According to r²SCAN, Ir7Sn4B3 (P63/m) has a lightness (L*) of 74, a CIE a* of 0.00, a b* coordinate in CIELAB colour space of 4 and a C* value in CIELAB color space of 4.
According to r²SCAN, monoclinic Ca4 Ga2 In5 (P2/m, No. 10) has a lightness (L*) of 85, a CIE a* of 0.00, a b* coordinate in CIELAB colour space of 5 and a C* value in CIELAB color space of 5.
At the r²SCAN level, hexagonal Sc6 Y1 Zr1 (P-6m2, No. 187) shows a lightness (L*) of 79, a CIE a* of 2, a b* coordinate in CIELAB colour space of -3 and a C* value in CIELAB color space of 4.
At the r²SCAN level, LaCuAgSi2 (I-4m2) shows a lightness (L*) of 74, a CIE a* of -1, a b* coordinate in CIELAB colour space of -2 and a C* value in CIELAB color space of 2.
According to r²SCAN, SrIn2Ga (Amm2) has a lightness (L*) of 85, a CIE a* of -1, a b* coordinate in CIELAB colour space of -2 and a C* value in CIELAB color space of 2.
At the r²SCAN level, triclinic Ag1 F1 S1 (P-1, No. 2) shows a lightness (L*) of 70, a CIE a* of -5, a b* coordinate in CIELAB colour space of 14 and a C* value in CIELAB color space of 15.
At the r²SCAN level, tetragonal Al1 Li1 Si2 Th1 (I-4m2, No. 119) shows a lightness (L*) of 81, a CIE a* of 4, a b* coordinate in CIELAB colour space of 7 and a C* value in CIELAB color space of 9.
According to r²SCAN, orthorhombic Pd3 Sn1 Sr1 (Imma, No. 74) has a lightness (L*) of 77, a CIE a* of -3, a b* coordinate in CIELAB colour space of -2 and a C* value in CIELAB color space of 4.
According to r²SCAN, hexagonal Ba1 Ga6 Pd4 (P-6m2, No. 187) has a lightness (L*) of 86, a CIE a* of -1, a b* coordinate in CIELAB colour space of 12 and a C* value in CIELAB color space of 12.
According to r²SCAN, Sr2NiRh3Sn4 (P-4m2) has a lightness (L*) of 80, a CIE a* of 0.00, a b* coordinate in CIELAB colour space of 11 and a C* value in CIELAB color space of 11.
According to r²SCAN, tetragonal B2 Co5 Mg2 Ti1 (P4/mbm, No. 127) has a lightness (L*) of 78, a CIE a* of -2, a b* coordinate in CIELAB colour space of 6 and a C* value in CIELAB color space of 6.
According to r²SCAN, cubic Ni1 Ru1 Ta6 (Pm-3, No. 200) has a lightness (L*) of 85, a CIE a* of 1, a b* coordinate in CIELAB colour space of 1 and a C* value in CIELAB color space of 1.
According to r²SCAN, rhombohedral C3 N1 S4 Sc8 (R-3m, No. 166) has a lightness (L*) of 66, a CIE a* of -1, a b* coordinate in CIELAB colour space of 2 and a C* value in CIELAB color space of 3.
At the r²SCAN level, monoclinic Ca3 Pd2 Sn4 (C2/m, No. 12) shows a lightness (L*) of 74, a CIE a* of 1, a b* coordinate in CIELAB colour space of -4 and a C* value in CIELAB color space of 4.
At the r²SCAN level, orthorhombic Hf3 N1 Pd1 (Cmcm, No. 63) shows a lightness (L*) of 78, a CIE a* of -1, a b* coordinate in CIELAB colour space of 5 and a C* value in CIELAB color space of 5.
At the r²SCAN level, monoclinic P2 S3 Sc6 Zn1 (C2/m, No. 12) shows a lightness (L*) of 66, a CIE a* of 6, a b* coordinate in CIELAB colour space of 6 and a C* value in CIELAB color space of 8.
According to r2SCAN+rVV10, tetragonal Ba2 Bi3 Pd4 Sb1 (P-4m2, No. 115) has a lightness (L*) of 69, a CIE a* of 18, a b* coordinate in CIELAB colour space of 8 and a C* value in CIELAB color space of 19.
According to r²SCAN, Ti3NS3 (P21/m) has a lightness (L*) of 71, a CIE a* of -1, a b* coordinate in CIELAB colour space of 10 and a C* value in CIELAB color space of 10.
According to r²SCAN, monoclinic Ba5 Si4 (C2/m, No. 12) has a lightness (L*) of 70, a CIE a* of -1, a b* coordinate in CIELAB colour space of 2 and a C* value in CIELAB color space of 3.
According to r²SCAN, triclinic C2 Ca2 I1 (P-1, No. 2) has a lightness (L*) of 40, a CIE a* of 1, a b* coordinate in CIELAB colour space of -2 and a C* value in CIELAB color space of 2.
At the r²SCAN level, hexagonal Ir1 Sc6 Se2 (P-62m, No. 189) shows a lightness (L*) of 77, a CIE a* of 3, a b* coordinate in CIELAB colour space of 16 and a C* value in CIELAB color space of 17.
At the r2SCAN+rVV10 level, PtAsS4 (C2/m) shows a lightness (L*) of 67, a CIE a* of -4, a b* coordinate in CIELAB colour space of -7 and a C* value in CIELAB color space of 8.
According to r²SCAN, Hf3NiPt2Zn3 (P-62m) has a lightness (L*) of 80, a CIE a* of -1, a b* coordinate in CIELAB colour space of 3 and a C* value in CIELAB color space of 4.
At the r²SCAN level, orthorhombic Co1 Fe3 (Cmmm, No. 65) shows a lightness (L*) of 78, a CIE a* of 1, a b* coordinate in CIELAB colour space of 2 and a C* value in CIELAB color space of 2.
At the r²SCAN level, monoclinic La1 Ni1 Zn1 (C2/m, No. 12) shows a lightness (L*) of 78, a CIE a* of 5, a b* coordinate in CIELAB colour space of 2 and a C* value in CIELAB color space of 5.
According to r²SCAN, orthorhombic Al1 Pt1 Sc1 (Pnma, No. 62) has a lightness (L*) of 76, a CIE a* of 0.00, a b* coordinate in CIELAB colour space of 2 and a C* value in CIELAB color space of 2.
At the r²SCAN level, cubic Fe1 Ru1 Sc1 Ta1 (F-43m, No. 216) shows a lightness (L*) of 78, a CIE a* of -2, a b* coordinate in CIELAB colour space of -1 and a C* value in CIELAB color space of 2.
At the r²SCAN level, Mg3Ni4P4 (Immm) shows a lightness (L*) of 70, a CIE a* of 2, a b* coordinate in CIELAB colour space of 5 and a C* value in CIELAB color space of 5.
According to r²SCAN, tetragonal Al8 Au4 Si1 Sr1 (I4/mmm, No. 139) has a lightness (L*) of 66, a CIE a* of 5, a b* coordinate in CIELAB colour space of -8 and a C* value in CIELAB color space of 9.
At the r²SCAN level, Y6RuIr5 (Immm) shows a lightness (L*) of 77, a CIE a* of 7, a b* coordinate in CIELAB colour space of 23 and a C* value in CIELAB color space of 24.
At the r²SCAN level, C49 titanium digermanide shows a lightness (L*) of 78, a CIE a* of 2, a b* coordinate in CIELAB colour space of -2 and a C* value in CIELAB color space of 3.
At the r²SCAN level, MnAgZn6 (P4/mmm) shows a lightness (L*) of 85, a CIE a* of 0.00, a b* coordinate in CIELAB colour space of 2 and a C* value in CIELAB color space of 2.